{"compound": "W2Te", "space_group": "P-3m1", "method": "r2SCAN meta-GGA", "density of states within about 0.2 eV of the Fermi energy [states/eV per atom]": 0.808}
{"compound": "Al3FeCo2Ni2", "space_group": "I4mm", "system": "+1.6% uniaxial strain along [100], other dimensions held", "method": "DFT (PBE)", "density of states within about 0.2 eV of the Fermi energy [states/eV per atom]": 0.473, "spin polarization near the Fermi level [%]": -12.16, "maximum spin magnetic moment on a single atom [μ_B]": 2.789}